Calculated properties

Formula & Case & Functional & Remark & Result \\
\hline
amorphous SiO2 with 4.1 OH per nm² & etch step (*O)2SiF2 + H(g) → (*O)SiHF2 + *O• (H• breaking the Si-O back bond, from the Si side; once the site has reacted with 1 HF), at a site with one Si that starts bonded to F at 1.57, F at 1.58, O at 1.60 and O at 1.61 Å, whose 1.61 Å bond breaks, 1.45 nm² cell & HSE06-D3(BJ)//r2SCAN+rVV10 & not checked against measurements; one patch of a glass that a learned potential made; one site of one small amorphous model; the surface is metastable, as it has a lower form & energy of adsorption before reaction (negative = favourable) -0.03 eV; reaction energy from separated reactants to product at the most favorable site found 1.63 eV \\
Ge(111) surface with each topmost Ge atom bonded to one H atom & etch step (*Ge)GeH2(OH) + H2O(g) → *GeH + GeH2(OH)2(g) (H2O breaking the last Ge-Ge back bond), 1.25 nm² slab model & HSE06-D3(BJ)//r2SCAN+rVV10 & not checked against measurements & energy of adsorption before reaction (negative = favourable) -0.30 eV; net energy change from isolated reactants to isolated products 0.47 eV; reaction energy before product desorption (relative to isolated reactants) 0.21 eV; desorption energy of the gas-phase product 0.26 eV \\
zinc-blende ZnS(110), with one H$_{2}$S for each top Zn, a third of them split into SH and H & reaction S-H* + Ti(NMe2)4 → S-Ti(NMe2)3* + HNMe2 (first ligand exchange), lateral cell area of 1.22 nm² & rev-vdW-DF2//r2SCAN+rVV10 & not checked against measurements; the reference surface relaxed to a lower form & ΔE$_{ads}$ before reaction (negative if bound) -0.59 eV; E(separated products) − E(separated reactants) -0.99 eV; energy of the adsorbed products relative to the separated reactants, before desorption -1.69 eV; E$_{des}$ of the gaseous product 0.70 eV \\
4H-SiC(0001), with one H on each top Si atom & etch step (*C)3Si• + SF4(g) → (*C)3SiF + SF3(g) (the dangling bond taking F from SF4), 0.98 nm² cell & HSE06-D3(BJ)//r2SCAN+rVV10 with a CCSD(T) cluster correction & not checked against measurements; on the hexagonally stacked one of this polytype's two terraces & energy of adsorption before reaction (negative = favourable) -0.18 eV; reaction energy before product desorption (relative to isolated reactants) -2.89 eV \\
H-covered diamond(110) & reaction Cl(g) + H* → HCl(g) (abstraction by a radical) at a surface C atom, 1.07 nm² cell & RPBE//r2SCAN+rVV10 & not checked against measurements; the surface has already gained unpaired spins & ΔE$_{ads}$ before reaction (negative if bound) -1.11 eV \\
(110) ZnF$_{2}$ surface & ligand transfer F* + NbCl5 → Cl* + NbFCl4, which hands Cl to a top Zn atom (originally bonded to 5 F), A = 1.65 nm² per surface cell & ωB97M-V//r2SCAN+rVV10 & not checked against measurements & adsorption energy of the reactant in the initial state, negative when bound -1.69 eV; ΔE from separated reactants to adsorbed products, prior to desorption -1.87 eV; reaction energy from the separated reactants to the separated products, in the surface's lowest form found -0.57 eV \\
β-Si3N4(0001) with 6.0 NH2 and 6.0 NH per nm² & etch step (*N)2(*NH)Sn(NH2) + HF(g) → (*N)2(*NH)SnF + NH3(g) (HF replacing NH2; Sn in place of the reacting Si atom), 1.50 nm² cell & RPBE//r2SCAN+rVV10 & not checked against measurements & energy of adsorption before reaction (negative = favourable) -0.57 eV; net energy change from isolated reactants to isolated products -0.82 eV; reaction energy before product desorption (relative to isolated reactants) -0.57 eV; desorption energy of the gas-phase product -0.25 eV \\
Si0.5Ge0.5(100)-(2×1), with one F on each dimer atom & etch step F2(g) → F (on a further Ge) + F (on the site's neighbour Si and a further Ge), with the surface's Si-Ge parted (the first reaction of F2 near the Si-Si back bond of (*Si)2SiF2; once the site has reacted with 1 F2), near the site: one Si that starts bonded to Si at 2.33, Ge at 2.39, Ge at 2.39 and Ge at 2.40 Å, 1.22 nm² cell & r2SCAN+rVV10 & not checked against measurements; one random arrangement of the alloy & energy of adsorption before reaction (negative = favourable) -0.22 eV; reaction energy from separated reactants to product -4.99 eV \\
hydroxylated α-Al$_{2}$O$_{3}$(0001) surface with 15.3 nm⁻² of bridging OH & reaction O-H* + As(NMe2)3 → O-As(NMe2)2* + HNMe2 (first ligand exchange), lateral cell size 1.37 nm² & RPBE//r2SCAN+rVV10 & not checked against measurements & pre-reaction adsorption energy (negative = energetically favorable) 0.57 eV; net energy change from isolated reactants to isolated products 0.63 eV; reaction energy from separated reactants to separated products at the most favorable site found 0.50 eV; reaction energy ΔE$_{r}$ before product desorption, referenced to the separated reactants 2.14 eV \\
clean (2×2)-reconstructed InP(111)A surface & reaction H2S(g) → SH* + H* (dissociative adsorption; SH goes to the In atom and H to the P atom) at two bonded surface atoms (bare In and bare P), lateral cell area of 1.80 nm² & r2SCAN+rVV10 & not checked against measurements & ΔE$_{ads}$ before reaction (negative if bound) -0.45 eV; reaction energy relative to the separated reactants -1.02 eV \\
MgCl2(10-14) & ligand transfer Cl* + HI → I* + HCl, which hands I to a top Mg atom (originally bonded to 5 Cl), 1.56 nm² cell & rev-vdW-DF2//r2SCAN+rVV10 & not checked against measurements & adsorption energy of the reactant in the initial state, negative when bound -0.27 eV; energy of reaction between the separated reactants and the separated products 0.15 eV; ΔE from separated reactants to adsorbed products, prior to desorption 0.32 eV \\
AlN(10$\bar{1}$0) whose top Al and N atoms carry one OH and one H respectively & etch step *NH + HF(g) → F (on 1 Al) + *NH-H (HF splitting its H-F bond), A = 0.93 nm² per surface cell & ωB97M-V//r2SCAN+rVV10 & not checked against measurements; the surface is metastable, as it has a lower form & adsorption energy of the reactant in the initial state, negative when bound -0.68 eV; reaction energy from the separated reactants to the product 0.98 eV \\
(100) LiF surface & ligand transfer F* + Zn(C2H5)2 → C2H5* + ZnF(C2H5), which hands C2H5 to a top Li atom (originally bonded to 5 F), A = 1.18 nm² per surface cell & r2SCAN+rVV10 & not checked against measurements & adsorption energy of the reactant in the initial state, negative when bound -0.51 eV; energy of reaction between the separated reactants and the separated products 2.53 eV \\
2×2 adatom structure of clean Si(111) & reaction H2Se(g) → SeH* + H* (dissociative adsorption; SeH goes to the Si adatom and H to the Si rest atom) at an adatom and the nearest rest atom (bare Si and bare Si), lateral cell area of 1.54 nm² & rev-vdW-DF2//r2SCAN+rVV10 & not checked against measurements; its electronic state is in doubt; the surface has already gained unpaired spins & ΔE$_{ads}$ before reaction (negative if bound) -0.22 eV \\
otherwise H-covered GaN(0001) & reaction B(C2H5)3(g) + NH2* → NH(B(C2H5)2)* + C2H6(g) (exchange with a surface group; the two bonds swap partners) at a surface Ga atom, H on three top atoms in four, a neighbouring Ga bears H, 1.05 nm² cell & RPBE//r2SCAN+rVV10 & not checked against measurements; the surface rearranged as it relaxed & ΔE$_{ads}$ before reaction (negative if bound) 0.32 eV; E(separated products) − E(separated reactants) -0.38 eV; energy of the adsorbed products relative to the separated reactants, before desorption -0.04 eV; E$_{des}$ of the gaseous product -0.34 eV \\
hydroxylated β-Ga$_{2}$O$_{3}$(010) facet with 5.8 terminal OH and 5.8 bridging OH per square nanometre & reaction O-H* + SiH2Cl2 → O-SiH2Cl* + HCl (first ligand exchange), lateral cell size 1.37 nm² & rev-vdW-DF2//r2SCAN+rVV10 & not checked against measurements; includes a rearrangement of the surface; other bonds change too & pre-reaction adsorption energy (negative = energetically favorable) -0.79 eV \\
bare GaP(110) & etch step *GaF + HF(g) → *GaF-F + H (on 1 P) (HF splitting its H-F bond; once the site has reacted with 1 HF), 1.25 nm² cell & RPBE//r2SCAN+rVV10 & not checked against measurements & adsorption energy of the reactant in the initial state, negative when bound -0.52 eV \\
monoclinic HfO$_{2}$(001) ALD starting surface with 7.6 bridging hydroxyls (OH) per nm² & reaction O-H* + AlCl3 → O-AlCl2* + HCl (first ligand exchange), lateral cell area of 1.06 nm² & rev-vdW-DF2//r2SCAN+rVV10 & not checked against measurements & ΔE$_{ads}$ before reaction (negative if bound) -2.52 eV; E(separated products) − E(separated reactants) -1.73 eV; reaction energy at the most stable site found, from separated reactants to separated products -2.18 eV; energy of the adsorbed products relative to the separated reactants, before desorption -2.18 eV; E$_{des}$ of the gaseous product 0.46 eV \\
pristine rutile GeO$_{2}$(110) & etch step Cl2(g) → Cl (on 1 Ge) + Cl (on 1 O) (Cl2 breaking its Cl-Cl bond), 1.07 nm² slab model & HSE06-D3(BJ)//r2SCAN+rVV10 & not checked against measurements; sensitive to the slab's thickness & energy of adsorption before reaction (negative = favourable) -0.53 eV; reaction energy from separated reactants to product -0.67 eV \\
amorphous Si$_{2}$N$_{2}$O with NH$_{2}$, OH and NH surface densities of 1.7, 3.4 and 3.4 nm⁻², respectively & etch step (*O)SiF3 + H2O(g) → *OH + SiF3(OH)(g) (H2O breaking the last Si-O back bond; once the site has reacted with 2 HF; the site also has a dative bond to *NH2), reacting Si with initial Si–F 1.64, 1.64, 1.67 Å, Si–N 1.74 Å and Si–O 1.77 Å, 1.77 Å bond cleaved, 1.18 nm² supercell & r2SCAN+rVV10 & not checked against measurements; one patch of a glass that a learned potential made; one site of one small amorphous model; the reference surface relaxed to a lower form; the surface is metastable, as it has a lower form & energy of adsorption before reaction (negative = favourable) -0.58 eV; reaction energy from separated reactants to separated products at the most favorable site found -0.01 eV \\
bare tetragonal W2N(001), of the β-Mo2N type & etch step *W + *NH2 + HF(g) → *W-F + NH3(g) (HF turning NH2 into NH3; once the site has reacted with 2 HF), A = 1.46 nm² per surface cell & RPBE//r2SCAN+rVV10 & not checked against measurements; its electronic state is in doubt; the surface is metastable, as it has a lower form & adsorption energy of the reactant in the initial state, negative when bound -0.25 eV; energy of reaction between the separated reactants and the separated products 0.25 eV; ΔE from separated reactants to adsorbed products, prior to desorption -1.05 eV \\
monoclinic ZrO$_{2}$(001) surface bearing 7.5 bridging OH groups per nm² & etch step HF(g) → F (on 1 Zr) + H (on 1 O) (HF splitting its H-F bond, starting over Zr and O), 1.07 nm² slab model & RPBE//r2SCAN+rVV10 & not checked against measurements & energy of adsorption before reaction (negative = favourable) -0.29 eV; reaction energy from separated reactants to product -0.85 eV \\
hydroxylated bixbyite In2O3(111), with 3.4 bridging OH per nm² & reaction O-H* + SnMe(NMe2)3 → O-SnMe(NMe2)2* + HNMe2 (first ligand exchange), 1.78 nm² cell & HSE06-D3(BJ)//r2SCAN+rVV10 & not checked against measurements & ΔE$_{ads}$ before reaction (negative if bound) -1.65 eV; E(separated products) − E(separated reactants) -1.14 eV; reaction energy at the most stable site found, from separated reactants to separated products -1.85 eV; energy of the adsorbed products relative to the separated reactants, before desorption -1.96 eV; E$_{des}$ of the gaseous product 0.83 eV \\
clean (11$\bar{2}$0) face of InN & reaction C3H8(g) → CH(CH3)2* + H* (dissociative adsorption; CH(CH3)2 goes to the In atom and H to the N atom) at two bonded surface atoms (bare In and bare N), lateral cell area of 1.40 nm² & rev-vdW-DF2//r2SCAN+rVV10 & not checked against measurements & ΔE$_{ads}$ before reaction (negative if bound) -0.38 eV; reaction energy at the most stable site found, from separated reactants to product -0.93 eV \\
pristine rutile SnO$_{2}$(110) & etch step CCl4(g) → CCl3 (near the surface, with no covalent bond to it) + Cl (on 1 Sn), where the CCl3 is held as a cation (CCl4 breaking its C-Cl bond), 1.29 nm² slab model & HSE06-D3(BJ)//r2SCAN+rVV10 & not checked against measurements; sensitive to the slab's thickness & energy of adsorption before reaction (negative = favourable) -0.93 eV \\
ScF$_{3}$ (100) facet at its site of sixfold coordination & ligand transfer F* + SiCl2(CH3)2 → Cl* + SiFCl(CH3)2, which hands Cl to a top Sc atom (originally bonded to 6 F), A = 1.62 nm² per surface cell & rev-vdW-DF2//r2SCAN+rVV10 & not checked against measurements & adsorption energy of the reactant in the initial state, negative when bound -0.80 eV \\
bare (100)-oriented MgO substrate & etch step CF4(g) → CF3 (on 1 Mg and 1 O) + F (on 1 Mg), with the surface's Mg-O parted (CF4 breaking its C-F bond), 1.41 nm² slab model & HSE06-D3(BJ)//r2SCAN+rVV10 & not checked against measurements & energy of adsorption before reaction (negative = favourable) -0.23 eV; reaction energy from separated reactants to product -0.52 eV \\
hydroxylated (0001) surface of wurtzite-type ZnO, bearing 5.6 bridging OH groups per square nanometre & reaction O-SnMe(NMe2)2* + H2O → O-SnMe(NMe2)(OH)* + HNMe2 (co-reactant's ligand exchange; following O-H* + SnMe(NMe2)3 → O-SnMe(NMe2)2* + HNMe2; the grafted Sn is bonded to one O and one OH of the surface), lateral cell area of 1.08 nm² & HSE06-D3(BJ)//r2SCAN+rVV10 & not checked against measurements; the polar slab has an unscreened field; the reference surface relaxed to a lower form; the surface rearranged as it relaxed & ΔE$_{ads}$ before reaction (negative if bound) -1.28 eV; E(separated products) − E(separated reactants) -0.70 eV; energy of the adsorbed products relative to the separated reactants, before desorption -1.22 eV; E$_{des}$ of the gaseous product 0.52 eV \\
(100) HfF$_{4}$ surface & ligand transfer F* + AlH(CH3)2 → H* + AlF(CH3)2, which hands H to a top Hf atom (originally bonded to 6 F), A = 1.52 nm² per surface cell & r2SCAN+rVV10 & not checked against measurements & adsorption energy of the reactant in the initial state, negative when bound -1.92 eV; energy of reaction between the separated reactants and the separated products 0.46 eV; ΔE from separated reactants to adsorbed products, prior to desorption -1.65 eV; desorption energy (E$_{des}$) of the gas-phase product 2.11 eV \\
(001) SnF$_{4}$ surface & ligand transfer F* + BCl3 → Cl* + BFCl2, which hands Cl to a top Sn atom (originally bonded to 6 F; already with 1 Cl in place of as many F), A = 1.65 nm² per surface cell & HSE06-D3(BJ)//r2SCAN+rVV10 & not checked against measurements & adsorption energy of the reactant in the initial state, negative when bound -0.29 eV; ΔE from separated reactants to adsorbed products, prior to desorption 0.51 eV; reaction energy from the separated reactants to the separated products, in the surface's lowest form found -0.05 eV \\
clean Al(111) & etch step CH3Cl(g) → CH3 (on 1 Al) + Cl (on 1 Al) (CH3Cl breaking its C-Cl bond), A = 1.10 nm² per surface cell & rev-vdW-DF2//r2SCAN+rVV10 & not checked against measurements & adsorption energy of the reactant in the initial state, negative when bound -0.26 eV; reaction energy from the separated reactants to the product -1.75 eV \\
GaF$_{3}$(01$\bar{1}$2) at its fivefold site & ligand transfer F* + B(CH3)3 → CH3* + BF(CH3)2, which hands CH3 to a top Ga atom (originally bonded to 5 F), A = 2.01 nm² per surface cell & r2SCAN+rVV10 & not checked against measurements & adsorption energy of the reactant in the initial state, negative when bound -0.82 eV; energy of reaction between the separated reactants and the separated products -0.03 eV; ΔE from separated reactants to adsorbed products, prior to desorption -1.18 eV; desorption energy (E$_{des}$) of the gas-phase product 1.16 eV \\